Simulation summary

crystal; case; method; remark; result
hafnium oxide; PKA on the Hf sublattice, baddeleyite structure, monoclinic, a < b < c, β = 99°, O coordination 7, 192 atoms at 0 K, recoil vector about 3° from [010], angle to nearest bond 38°, passing the O atom 1.6 Å ahead at a distance of 1.3 Å, individual MD run with 42.8 eV given to the struck atom; HSE06 on r²SCAN geometries; not checked against measurements; excess potential energy ΔE_pot over the pristine lattice at the trajectory's highest-energy snapshot 29.54 eV
BN; recoiling N atom, hexagonal BN structure, bonded to 3 B, 192-atom cell at 0 K, at r2SCAN+rVV10's lattice, kicked about 3° off [-1010], 3° from pointing at a bonded neighbour, on a line that passes 0.1 Å from the B atom 1.4 Å ahead, one trajectory after a recoil of 88.7 eV; r²SCAN molecular dynamics; -; "PE at 25.74 fs, referenced to the perfect lattice 51.74 eV; PE at 38.83 fs, referenced to the perfect lattice 59.58 eV; PE at 58.23 fs, referenced to the perfect lattice 53.04 eV; PE at 86.62 fs, referenced to the perfect lattice 42.24 eV; PE at 129.82 fs, referenced to the perfect lattice 37.45 eV; PE at 194.93 fs, referenced to the perfect lattice 28.86 eV"